We ran HSE06 on r2SCAN geometries on an In atom (bonded to 5 O at 2.04 to 2.20 Å) in amorphous InGaZnO4 of low density (5.24 g/cm³) (defect-free, quenched sample 7) (remark: such values missed their lab check, which had only other elements; a learned potential made the glass; the sign means little, as η is near 1) and found that its C_Q(¹¹⁵In) is -210 MHz.